PBEsol run on Zn₄Se₂TeS [I4̄2m, no. 121] finished: longitudinal sound velocity vl (polycrystalline) = 4.396 km s⁻¹, isotropic aggregate VS = 2.329 km s⁻¹, elastic Debye temperature θD = 273.2 K
MACE-MPA-0 (machine-learned potential) run on ordered Sn₀.₂₅Si₀.₇₅C [P4̄3m, no. 215] finished: longitudinal sound velocity vl (polycrystalline) = 8.637 km s⁻¹, isotropic aggregate VS = 5.121 km s⁻¹, elastic Debye temperature θD = 742.4 K
r²SCAN run on Al₂Ga₂AsPSb₂ [Pm, no. 6] finished: longitudinal sound velocity vl (polycrystalline) = 5.143 km s⁻¹, isotropic aggregate VS = 2.977 km s⁻¹, elastic Debye temperature θD = 335.2 K
rVV10 run on MgO [Fm-3m] finished: longitudinal sound velocity vl (polycrystalline) = 9.470 km s⁻¹, isotropic aggregate VS = 5.858 km s⁻¹, elastic Debye temperature θD = 904.5 K [lab value: longitudinal speed of sound 9.68 km/s (periclase), transverse speed of sound 6.046 km/s (rock salt, 298 K, Hill average from single-crystal constants, ultrasonic pulse), Debye temperature 946 K (limit as T approaches 0 K)]